formula; symmetry; system; method; remark; result; measured
majindeite (Mg2Mo3O8); -; nitrogen incorporated on the oxygen sublattice, on the 2b lattice site, (x, y, z) = (1/3, 2/3, 0.82); r2SCAN with HSE06 band edges; -; "unpaired electrons (charge +1) 0.00; unpaired electrons (charge 0) 1; unpaired electrons (charge -1) 0.00"; -
Pb3GeO5; P21; nitrogen incorporated on the oxygen sublattice, Wyckoff position 2a (0.33, 0.09, 0.31); r2SCAN with HSE06 band edges; -; "unpaired electrons (charge +3) 2; unpaired electrons (charge +1) 0.00; unpaired electrons (charge 0) 1; unpaired electrons (charge -1) 0.00"; -
Sc2Fe3Si5; P4/mnc; neutral vacancy on the scandium sublattice, scandium-rich environment; r²SCAN; -; "unrelaxed formation energy 3.92 eV; change of net moment 1.8 μB"; -
zinkosite (ZnSO4); -; hydrogen interstitial defect; HSE06; By its imaginary polar vibration the perfect crystal would distort at 0 K, and these numbers are for the undistorted form; "transition level above valence band (+1/-1) 4.72 eV; transition level below conduction band (+1/-1) 1.51 eV"; -
orthorhombic KCdF3(001); Pnma; terminated by 2 F, with F beneath; r²SCAN; -; outer atoms move out from slab middle (F) -0.30 Å; -
CaMg2Sb2; P-3m1; (10-11) surface, ending in Mg over Sb; r2SCAN+rVV10; -; outer atoms move out from slab middle (Mg) -0.32 Å; -
rock-salt CsF; Fm-3m; (210) surface, ending in CsF over CsF; r²SCAN; -; surface energy 0.2 J/m2; -
ZnO2; Pa-3; neutral O vacancy, O-rich; r²SCAN; -; formation energy 0.6 eV; -
orthorhombic Cu8SiSe6; -; fluorine incorporated on the selenium sublattice, Wyckoff position 2a (0, 0.5, 0.61); HSE06; By its imaginary polar vibration the perfect crystal would distort at 0 K, and these numbers are for the undistorted form; "transition level above valence band (+1/0) 1.29 eV; transition level below conduction band (+1/0) 0.00 eV"; -
epsilon-Fe2N-type W2C(10-10); -; terminated by a half-occupied layer of W2C, with W2C beneath; r²SCAN; -; work function 4.2 eV; W2C (phase not stated): work function 4.58 eV (thermionic emission)
Ca2TiO4(010); Pnma; terminated by a half-occupied layer of Ca, with O beneath; r²SCAN; -; surface energy 1.1 J/m2; -
cubic pyrochlore AgSbO3; -; neutral vacancy on the silver sublattice, silver-rich environment; r²SCAN; Another defect let the crystal relax to a form that is 4 meV per atom lower, so the crystal is unstable at 0 K, and these numbers are for the undistorted form; formation energy 1.5 eV; -
HgCd2S3; Cc; vacancy on the mercury sublattice, defect formation energy minimized over growth conditions; r2SCAN+rVV10 with HSE06 band edges; further charges may be stable; formation energy with Fermi level in mid gap 2.17 eV; -
α-quartz SiO2; -; defect pair of germanium incorporated on the silicon sublattice and germanium incorporated on the silicon sublattice; HSE06; -; net spin moment (charge 0) 0 μB; -
rhombohedral LaAlO3; -; defect pair of a vacancy on the lanthanum sublattice and silicon incorporated on the aluminum sublattice; HSE06; the host may rearrange around Si_Al–v_La(+1); net spin moment (charge +1) 1 μB; -
SrZr(BO3)2(01-12); R-3; O-terminated, with B, O, O and SrZr beneath; r²SCAN; -; outer atoms move out from slab middle (O) -1.87 Å; -
GeS; P21/m; fluorine incorporated on the sulfur sublattice, defect formation energy minimized over growth conditions; r2SCAN+rVV10 with HSE06 band edges; The perfect crystal gains by a distortion that a defect or a carrier set off in another calculation, so it is probably unstable at 0 K, and these numbers are for the undistorted form; "formation energy with Fermi level at valence band top (charge +1) 0.84 eV; formation energy with Fermi level at valence band top (charge 0) 1.28 eV; formation energy with Fermi level at valence band top (charge -1) 1.49 eV; formation energy with Fermi level at valence band top (charge -2) 2.19 eV; formation energy with Fermi level at valence band top (charge -3) 3.01 eV"; -
β-Ga2O3; C2/m; C on O's site next to interstitial Li; r²SCAN; "C_O–Li_i(+5) may not be converged; the host may rearrange around C_O–Li_i(+4); the host may rearrange around C_O–Li_i(+5)"; transition level above valence band (+5/+4) 0.75 eV; -
Zr3Si; P42/n; neutral vacancy on the silicon sublattice, silicon-rich environment; r²SCAN; -; formation energy 4.0 eV; -
Ca2(Se2O5)(SeO3); P-1; fluorine incorporated on the oxygen sublattice, 2i site at (0.25, 0.07, 0.96); DD-RSH-CAM; -; "transition level above valence band (+1/0) 3.68 eV; transition level below conduction band (+1/0) 3.02 eV; transition level above valence band (0/-1) 3.91 eV; transition level below conduction band (0/-1) 2.79 eV"; -
reidite (ZrSiO4); I41/a; O vacancy; r2SCAN with HSE06 band edges; -; "zero phonon line (hole capture at charge 0) 3.49 eV; relaxation energy (hole capture at charge 0) 1.60 eV; mean phonon energy (hole capture at charge 0) 58 meV; classical barrier to nonradiative capture (hole capture at charge 0) 0.56 eV; emission peak if radiative (hole capture at charge 0) 1.89 eV; emission width at 300 K (hole capture at charge 0) 0.80 eV"; -
BaCoN3(001); C2/m; N-terminated, with N beneath; r²SCAN; -; outer atoms move out from slab middle (N) -0.10 Å; -
elpasolite Cs2NaBiF6(100); -; terminated by a half-occupied layer of Cs2F2, with NaBiF4 beneath, from the bulk band edges; HSE06; -; electron affinity -0.4 eV; -
zincblende BAs; -; Br_i migration, q=-1; RPA+ on r2SCAN's orbitals; "r2SCAN's gap at that k-point is only 0.43 eV in one structure, and the RPA is unsure at small gaps; this method missed its lab check"; migration barrier (in all three dimensions) 1.06 eV; -
Ba3Al2P4(101); Pnma; terminated by 2 Ba, with Ba beneath, from the bulk band edges; HSE06; -; ionization energy 3.1 eV; -
AgIn3P2Te2; P-4m2; (001) surface, ending in half a plane of Ag over Te; r2SCAN+rVV10; -; surface energy 0.3 J/m2; -
Mg2TaN3(010); Cmc21; Mg2TaN3-terminated, with Mg2TaN3 beneath; r²SCAN; -; "filled surface states above valence top 0.32 eV; empty surface states below conduction bottom 1.86 eV; tensile surface stress averaged over directions -0.1 N/m"; -
CaAcAgTe3; P21/m; Ag vacancy, in the growth that favours it most; r2SCAN+rVV10 with HSE06 band edges; further charges may be stable; formation energy with Fermi level in mid gap 0.51 eV; -
Ca2Mn3O8; C2/m; (110) surface, ending in O over O and Ca, from the bulk band edges; HSE06; -; electron affinity 3.4 eV; -
rocksalt ZrC; -; Co as a dilute alloying solute; r²SCAN; "it replaces C; with a chemical potential of -1.29 eV for the replaced atom"; heat of solution from its element 3.36 eV; -
Sr2SnGeTe4; P2/m; (111) surface, ending in Sr2SnGeTe4 over Sr2SnGeTe4, from the bulk band edges; HSE06; -; electron affinity 2.7 eV; -
bixbyite Sc2O3; -; Hf_i migration, q=+4; r²SCAN; In r2SCAN another form that isn't compact lies up to 0.1 eV below the one that the barrier counts from; migration barrier (in all three dimensions) 2.87 eV; -